DFT results

H-capped (001) face of silicon with 2×1 periodicity, band of the bend of GeH bonded to three Si (2 modes per cell) at the reacting site before the step BH3(g) + H* → BH2* + H2(g) (at a surface Ge atom next to Si), computational cell 2.4 nm² in area / r²SCAN+rVV10 (remark: not checked against measurements; this method's intensities are noisy on Si and Ge, and weak ones by twofold or more) / infrared intensity (per cell, field normal to the surface) 0.1 km/mol